Simulation summary

Q: What does HSE06 ΔSCF on r²SCAN+rVV10 geometries give for a C atom (in C5H7O2; bonded to H and 2 C) of reacted acetylacetone (enol) (split into C5H7O2 (on Si) and H (on O)) on dried a-SiO₂ slab with a free OH coverage of 1.4 nm⁻² and strained Si exposed at the surface (surface coverage 0.69 nm⁻²) (remark: its lab check passed, but had no case like this; one small patch, and a learned potential made the glass; the surface is metastable, as it has a lower form; other products may be lower)?
A: The C 1s BE (vs. E_vac of the adsorbate-free surface, one-point calibration to experiment) is 290.99 eV.